Simulation summary

compound & symmetry & case & theory & remark & result \\
\hline
breaking of the silicon-silicon bond in SiH$_2$(SiH$_3$)-SiH$_3$ (a molecular model of silicon) by HF under aqueous conditions & - & 1 extra explicit H2O, 1 M etchant, associative mechanism & r2SCAN-D4/SMD//B3LYP-D4 & this method missed its lab check; the change with temperature is unreliable & common logarithm of the transition-state theory (TST) rate per bond per second in 1 molar etchant at 80 °C -10.4 \\
the product complex of the gas-phase silylation HfF4 + Si2Cl6 → Hf(SiCl3)F3 + SiCl3F & - & singlet & PBE0-D3(BJ)//ωB97X-D3(BJ) & not checked against measurements & relative enthalpy ΔH at 298 K (isolated reactants taken as zero) 47.4 kJ/mol \\
wurtzite aluminum nitride & P6$_3$mc, hexagonal & point defect Co$_{\mathrm{i}}$, q = -1, n$_{def}$ = 1 × 10²⁰ cm⁻³, no scattering by free carriers & PBEsol (partly with r2SCAN force constants) + T-matrix and Boltzmann transport & the same calculation in r2SCAN missed its lab check on dopants that give free carriers; the defect's scattering is probably a little low; from a small supercell, whose images affect the defect strongly & mean inverse phonon lifetime at 2 THz from defect-induced force-constant changes alone 0.28 ns⁻¹; mean inverse phonon lifetime at 3 THz from defect-induced force-constant changes alone 1.6 ns⁻¹; mean inverse phonon lifetime at 4 THz from defect-induced force-constant changes alone 5.7 ns⁻¹; mean inverse phonon lifetime at 6 THz from defect-induced force-constant changes alone 62 ns⁻¹; mean inverse phonon lifetime at 8 THz from defect-induced force-constant changes alone 160 ns⁻¹; mean inverse phonon lifetime at 12 THz from defect-induced force-constant changes alone 190 ns⁻¹ \\
α-germanium & - & point defect Cd$_{\mathrm{Ge}}$, at the measured lattice, charge 0, spin 1, about C3v symmetry, nucleus: Ge with 4 Ge at 2.44 to 2.45 Å, 3.93 Å from the atom with the most spin, mean of 3 alike & r2SCAN on HSE06 geometries & probably depends on the cell's size; sensitive to the k-mesh & Voronoi spin population of the atom 0.022 electrons \\